compound & symmetry & system & theory & ionization energy [eV] \\
\hline
GeSi2N4(010) surface & P21/m, No. 11 & d_slab = 4.4 Å & HSE06@PBE & 6.77 \\